First-principles data

crystal; case; method; remark; increase in Gibbs energy at 25 °C across the pair of points setting the barrier in ωB97M-V [kJ/mol]
Ge-O bond cleavage in Ge(SiH3)3-OH by OH⁻(aq), with Ge(SiH3)3-OH as a model cluster for SiGe; associative attack at 1 molar etchant, with 3 more water molecules included explicitly; B3LYP-D4/C-PCM; this method missed its lab check; 35.9
In–N bond cleavage in InF2(H2O)-NHIn(OH)2(H2O) (a cluster model of InN) by HF2⁻ in aqueous solution; microsolvated by 3 extra waters, 1 mol/L etchant, metal binds the entering ligand first; B3LYP-D4/C-PCM; "this method missed its lab check; the metal has fewer neighbors than in many solids, so may react far more easily than its film; the metal may hold too few waters; ωB97M-V's barriers on metals are below measured ones; forms with a further bridge, which can be much lower, were left out"; 74.1
the aqueous cleavage of the Si-O bond of Si(CH3)(OH)2-OSiH3 (a cluster model of a low-k organosilicate) by HF2⁻; 4 further explicit waters, etchant at 1 mol/L, associative path; B3LYP-D4/C-PCM; this method missed its lab check; 64.3
aqueous cleavage of the Si-O bond of Si-OH at a corner of the cage Si4O6, whose other corners bear H (a cluster model of SiO2) by HF2⁻; associative attack at 1 molar etchant, with 3 more water molecules included explicitly; B3LYP-D4/C-PCM; this method missed its lab check; 26.2
aqueous cleavage of the Si-C bond of Si(OH)2-CH2 in the ring Si(OH)2CH2(SiH2CH2) (a cluster model of SiC or SiCO) by HF; associative attack at 1 molar etchant, with 3 more water molecules included explicitly; B3LYP-D4/C-PCM; this method missed its lab check; 111.8
the aqueous oxidation of the In-Sb bond of InCl2(H2O)-SbH2 (a cluster model of InSb) by Br2; 3 further explicit waters, etchant at 1 mol/L, multistep oxidation; B3LYP-D4/C-PCM; "this method missed its lab check; rough, as its top isn't a saddle; the metal has fewer neighbors than in many solids, so may react far more easily than its film; the metal may hold too few waters; ωB97M-V's barriers on metals are below measured ones"; 17.8
aqueous cleavage of the Si-O bond of Si(OH)2-O in the ring Si(OH)2O(SiH2O)4 (a cluster model of SiO2) by H2F3⁻; associative attack at 1 molar etchant, with 3 more water molecules included explicitly; B3LYP-D4/C-PCM; this method missed its lab check; 47.2
Si-Si bond oxidation in an aqueous medium with ClO⁻ as the oxidant (silicon represented by a Si(SiH3)(OH)2-SiH3 cluster); single-step oxidation in 1 M etchant, 3 extra water molecules treated explicitly; B3LYP-D4/C-PCM; "this method missed its lab check; only the oxidant's O transfer was searched, and its Cl transfer may be much faster"; 47.3
water attack on cluster-modeled TiO2 (Ti(OH)F2-OTi(OH)3) with Ti-O bond rupture in aqueous solution; +3 explicit H2O, pure H2O, hydrolysis; B3LYP-D4/C-PCM; "this method missed its lab check; the metal has fewer neighbors than in many solids, so may react far more easily than its film; the metal may hold too few waters; ωB97M-V's barriers on metals are below measured ones; forms with a further bridge, which can be much lower, were left out"; 17.4
hydrolytic scission of the Si–O linkage of Si(NH2)2(OH)-OSiH3, a molecular model of silicon oxynitride, facilitated by H3PO4 in aqueous medium; associative attack at 1 molar etchant, with 3 more water molecules included explicitly; B3LYP-D4/C-PCM; "this method missed its lab check; probably overstates the barrier, as another protonated group would leave first"; 53.0
oxidation reaction between H2SO5(aq) and the silicon-carbon bond of Si(OSiH3)2(OH)-CH3 (cluster representation of a low-permittivity organosilicate); stepwise oxidation by 1 molar preassociated etchant with 3 added explicit waters; B3LYP-D4/C-PCM; "this method missed its lab check; B3LYP-D4 and ωB97M-V disagree, so the saddle may be misplaced"; 136.5
Si(NH2)3-NH2 + H2O reaction in aqueous solution (Si–N cleavage, silicon nitride cluster model); pure water, 4 explicit water molecules added, via the associative pathway; B3LYP-D4/C-PCM; "this method missed its lab check; ωB97M-V's Si-N barriers are far below those from measured etch rates"; 73.1
F⁻ attack on a Sn(OH)F2-OSn(OH)3 cluster representing SnO2 with Sn–O bond rupture in aqueous medium; microsolvated by 3 extra waters, 1 mol/L etchant, metal binds the entering ligand first; B3LYP-D4/C-PCM; "this method missed its lab check; the metal has fewer neighbors than in many solids, so may react far more easily than its film; the metal may hold too few waters; ωB97M-V's barriers on metals are below measured ones; forms with a further bridge, which can be much lower, were left out"; 69.9
Si–C bond cleavage by aqueous F⁻ in the low-k organosilicate cluster model Si(OH)3-CH3; associative attack at 1 molar etchant, with 6 more water molecules included explicitly; B3LYP-D4/C-PCM; this method missed its lab check; 174.4
hydrolytic scission of the Si–N linkage of Si(OSiH3)(NH2)2-NHSiH3, a molecular model of silicon oxynitride, facilitated by NH3 in aqueous medium; associative attack at 1 molar etchant, with 3 more water molecules included explicitly; B3LYP-D4/C-PCM; "this method missed its lab check; probably overstates the barrier, as another protonated group would leave first; ωB97M-V's Si-N barriers are far below those from measured etch rates"; 51.0
cleavage of the Si-C bond in SiF3-CH2OH by aqueous HF, a cluster model for as-deposited and plasma-treated low-k dielectrics; associative attack at 1 molar etchant, with 3 more water molecules included explicitly; B3LYP-D4/C-PCM; this method missed its lab check; 139.9